Calculated properties

| Compound | Space group | Case | Theory | Relative coherence contribution to the lattice thermal conductivity at 200 K (BTE, machine-learned potential) [%] | Proportion of heat-carrying phonon scattering due to 4-phonon interactions at 200 K (Peierls-Boltzmann equation, machine-learning force field) [%] | Phonon mean-free-path at a normalised accumulated thermal conductivity of 0.5 at 200 K (Peierls–Boltzmann equation, ML interatomic potential) [nm] |
|---|---|---|---|---|---|---|
| orthorhombic silver lanthanum gallium sulfide (Ag2LaGaS4) | I222 | temperature: 200 | Boltzmann equation in PET-MAD, on a structure that the potential relaxed and DFT didn't | 21 | 18 | 3.4 |
| orthorhombic cesium barium mercury antimonide (Cs2BaHgSb2) | Pmc21 | temperature: 200 | Boltzmann equation in PET-OMAD, on a structure that the potential relaxed and DFT didn't | 13 | 11 | 11.5 |